Simulation summary

| Compound | System | Functional | Remark | Result |
|---|---|---|---|---|
| aqueous cleavage of the Ga-N bond of Ga(OH)$_{2}$(H$_{2}$O)-NHGa(OH)$_{2}$(H$_{2}$O) (a cluster model of GaN) by oxalic acid | 3 additional explicit water molecules, 1 M etchant, pathway in which the metal first binds the incoming group | ωB97M-V/SMD//B3LYP-D4 | this method missed its lab check; includes the metal's uptake of water; the metal may hold too few waters; forms with a further bridge, which can be much lower, were left out | relative Gibbs energy of the pre-reactive complex (25 °C, separated reactants as zero) -26.6 kJ/mol; G$_{rel}$ of the Ga–O bond-forming, H-transfer transition state TS1 (25 °C, zero at separated reactants) -18.4 kJ/mol; Gibbs free energy of the first intermediate (bond intact, new non-water ligand on the metal) relative to the separated reactants at 25 °C -37.1 kJ/mol; ΔG(separated reactants → transition state 2) for forming the Ga–O bond at 25 °C -33.9 kJ/mol; free energy of intermediate 2, with the bond unbroken and a new non-aqua ligand on the metal centre, relative to the isolated reactants at 25 °C -80.4 kJ/mol; ΔG(separated reactants → product complex) at 25 °C -104.4 kJ/mol |
| hydrolysis of the Si–N bond in the silicon nitride cluster model SiF$_{3}$-N(SiH$_{3}$)$_{2}$ by water in aqueous solution | in neat water with 2 additional explicit waters, associative route | PBE0-D3(BJ)/SMD//B3LYP-D4 | this method missed its lab check | relative Gibbs energy of the pre-reactive complex (25 °C, separated reactants as zero) 30.7 kJ/mol; ΔG of TS1 for Si-O bond formation at 25 °C with respect to the separate reactants 34.2 kJ/mol; Gibbs free energy of the first intermediate (adduct) relative to the separated reactants at 25 °C 8.6 kJ/mol; ΔG(separated reactants → transition state 2) for forming the Si–O bond at 25 °C 47.8 kJ/mol; free energy of intermediate 2 (an adduct) with respect to the isolated reactants at 25 °C 35.9 kJ/mol; ΔG(isolated reactants → TS3) at 25 °C with Si-O bond breaking and H transfer in TS3 48.1 kJ/mol |
| Si-C bond cleavage of the SiF$_{3}$-CH$_{2}$Cl cluster by the OH⁻ anion in aqueous solution (pristine or plasma-exposed low-k film model) | 3 additional explicit water molecules, 1 M etchant, associative mechanism | r2SCAN-D4/SMD//B3LYP-D4 | this method missed its lab check | relative Gibbs energy of the pre-reactive complex (25 °C, separated reactants as zero) 28.7 kJ/mol; Gibbs free energy of the first intermediate (adduct) relative to the separated reactants at 25 °C -64.6 kJ/mol; ΔG(separated reactants → transition state 2) for forming the Si–O bond at 25 °C -35.3 kJ/mol; free energy of intermediate 2 (an adduct) with respect to the isolated reactants at 25 °C -39.7 kJ/mol; TS3 Gibbs energy relative to the separated reactants at 25 °C (Si-C breaks, H transfers) 47.0 kJ/mol; ΔG(separated reactants → product complex) at 25 °C -169.6 kJ/mol |
| the aqueous cleavage of the Hf-N bond of HfF3-NH2 (a cluster model of the oxidised surface of a nitride of Hf) by HF | 3 further explicit waters, etchant at 1 mol/L, a path on which the metal first binds the new group | LC-ωPBE-D3(BJ)/SMD//B3LYP-D4 | this method missed its lab check; includes the metal's uptake of water; the metal may hold too few waters | relative Gibbs energy of the pre-reactive complex (25 °C, separated reactants as zero) -161.8 kJ/mol; G$_{rel}$ of the Hf–F bond-forming, H-transfer transition state TS1 (25 °C, zero at separated reactants) -109.4 kJ/mol; ΔG(separated reactants → intermediate) at 25 °C, with the bond still intact and a new ligand other than water on the metal -196.4 kJ/mol; ΔG of TS2 vs. separated reactants (Hf–N cleavage, 25 °C) -145.7 kJ/mol; ΔG(separated reactants → product complex) at 25 °C -203.2 kJ/mol |
| OH⁻-mediated Si–N bond scission in the SiCN model cluster SiF$_{3}$-N(CH$_{3}$)$_{2}$ in water | 3 additional explicit water molecules, 1 M etchant, associative mechanism | DLPNO-CCSD(T)/CBS//B3LYP-D4 plus ωB97M-V/SMD solvation | this method missed its lab check | relative Gibbs energy of the pre-reactive complex (25 °C, separated reactants as zero) 37.3 kJ/mol; G$_{rel}$ of the Si–O bond-forming, H-transfer transition state TS1 (25 °C, zero at separated reactants) 49.3 kJ/mol; Gibbs free energy of the first intermediate (adduct) relative to the separated reactants at 25 °C -50.6 kJ/mol; relative Gibbs energy of TS2 (hydrogen transfer, 25 °C, separated reactants as zero) -34.5 kJ/mol; free energy of intermediate 2 (an adduct) with respect to the isolated reactants at 25 °C -53.5 kJ/mol; ΔG(TS3, 2 H transfers) vs. separated reactants at 25 °C -46.7 kJ/mol |
| NH$_{2}$O⁻-mediated Si–Ge bond scission in the SiGe model cluster Si(GeH$_{3}$)$_{3}$-GeH$_{3}$ in water | 3 additional explicit water molecules, 1 M etchant, associative mechanism | ωB97M-V/C-PCM//B3LYP-D4 | this method missed its lab check | relative Gibbs energy of the pre-reactive complex (25 °C, separated reactants as zero) 38.3 kJ/mol; ΔG of TS1 for Si-O bond formation at 25 °C with respect to the separate reactants 30.6 kJ/mol; Gibbs free energy of the first intermediate (adduct) relative to the separated reactants at 25 °C 0.7 kJ/mol; Gibbs free energy change at 25 °C from the separated reactants to the second intermediate, with the bond broken and a new group bonded to the central atom 31.2 kJ/mol; G$_{rel}$ of the 3rd TS (H transfer, T = 25 °C, zero at separated reactants) 60.6 kJ/mol; ΔG(separated reactants → product complex) at 25 °C -53.0 kJ/mol |
| aqueous-phase reaction of F⁻ with Si(SiH$_{3}$)F$_{2}$-SiH$_{3}$ (Si cluster model) that breaks the Si-Si bond | no further explicit waters, etchant at 1 mol/L, associative path | ωB97M-V/SMD//B3LYP-D4 | this method missed its lab check; with so few waters the separated reactants lie too high, so the etchant seems too reactive | relative Gibbs energy of the pre-reactive complex (25 °C, separated reactants as zero) 16.3 kJ/mol; ΔG$_{IM}$ relative to the sum of the isolated reactants (adduct intermediate, T = 25 °C) -93.5 kJ/mol; ΔG(separated reactants → product complex) at 25 °C -32.3 kJ/mol |
| Si-H cleavage reaction between the HF$_{2}$⁻ anion and SiGe in aqueous media (cluster model: SiH(GeH$_{3}$)(OH)-H) | 3 additional explicit water molecules, 1 M etchant, associative mechanism | DLPNO-CCSD(T)/CBS//B3LYP-D4 plus ωB97M-V/SMD solvation | this method missed its lab check | relative Gibbs energy of the pre-reactive complex (25 °C, separated reactants as zero) 22.1 kJ/mol; ΔG of TS1 for Si-F bond formation at 25 °C with respect to the separate reactants 65.3 kJ/mol; ΔG$_{IM}$ relative to the sum of the isolated reactants (adduct intermediate, T = 25 °C) 33.9 kJ/mol; Gibbs free energy of TS2 (Si–H bond cleavage with H transfer) relative to the separated reactants at 25 °C 62.1 kJ/mol; ΔG(separated reactants → product complex) at 25 °C -87.1 kJ/mol |
| the aqueous cleavage of the Si-N bond of Si(NH2)2F-N(SiH3)2 (a cluster model of silicon nitride) by HO2⁻ (keeping its O-O bond) | 3 further explicit waters, etchant at 1 mol/L, associative path | ωB97M-V/C-PCM//B3LYP-D4 | this method missed its lab check | relative Gibbs energy of the pre-reactive complex (25 °C, separated reactants as zero) 21.0 kJ/mol; G$_{rel}$ of the Si–O bond-forming, H-transfer transition state TS1 (25 °C, zero at separated reactants) 43.1 kJ/mol; Gibbs free energy of the first intermediate (adduct) relative to the separated reactants at 25 °C -10.2 kJ/mol; relative Gibbs energy of TS2 (hydrogen transfer, 25 °C, separated reactants as zero) 2.3 kJ/mol; free energy of intermediate 2 (an adduct) with respect to the isolated reactants at 25 °C 3.3 kJ/mol; free energy of TS3 with respect to the isolated reactants at 25 °C for Si–O bond formation with 2 hydrogen transfers 36.4 kJ/mol |
| aqueous-phase hydrolysis of the Al-O linkage by H$_{3}$O⁺ in the AlF$_{2}$(H$_{2}$O)-OAl(OH)$_{2}$(H$_{2}$O) cluster representing Al$_{2}$O$_{3}$ | 3 additional explicit water molecules, 1 M etchant, hydrolysis | ωB97M-V/C-PCM//B3LYP-D4 | this method missed its lab check; includes the metal's uptake of water; the metal may hold too few waters; forms with a further bridge, which can be much lower, were left out | relative Gibbs energy of the pre-reactive complex (25 °C, separated reactants as zero) -61.0 kJ/mol; relative Gibbs free energy of the Al–O cleavage TS at 25 °C (separated reactants = 0) -20.4 kJ/mol; ΔG(separated reactants → product complex) at 25 °C -43.3 kJ/mol |
| wet-etch step in which HF in water breaks the Ge-Si bond of the SiGe cluster model Ge(SiH$_{3}$)(OH)$_{2}$-SiH$_{3}$ | extra explicit H2O: 2, etchant: 1 mol/L, pathway: direct, no adduct | r2SCAN-D4/SMD//B3LYP-D4 | this method missed its lab check | relative Gibbs energy of the pre-reactive complex (25 °C, separated reactants as zero) 15.8 kJ/mol; Gibbs energy of the first transition state relative to the separated reactants (Ge-F forms, Ge-Si breaks and 2 H transfers, 25 °C) 148.2 kJ/mol; Gibbs free energy of the intermediate (bond cleaved, new group on the central atom) relative to the separated reactants at 25 °C 132.6 kJ/mol; TS2 free energy vs. free reactants (2 H transfers, 25 °C) 130.2 kJ/mol; ΔG(separated reactants → product complex) at 25 °C -19.0 kJ/mol |
| water attack on the Si-O bond of Si(CH$_{2}$OH)(OH)$_{2}$-OSiH$_{3}$ that cleaves it with H$_{3}$PO$_{4}$ assistance, in aqueous solution (cluster model of a low-k dielectric or silane monolayer) | 3 additional explicit water molecules, 1 M etchant, associative mechanism | ωB97M-V/C-PCM//B3LYP-D4 | this method missed its lab check | relative Gibbs energy of the pre-reactive complex (25 °C, separated reactants as zero) 7.4 kJ/mol; ΔG$_{IM}$ relative to the sum of the isolated reactants (adduct intermediate, T = 25 °C) 77.4 kJ/mol; free energy of the second transition state (Si–O bond breaking and hydrogen transfer) with respect to the isolated reactants at 25 °C 74.0 kJ/mol; ΔG(separated reactants → product complex) at 25 °C 20.2 kJ/mol |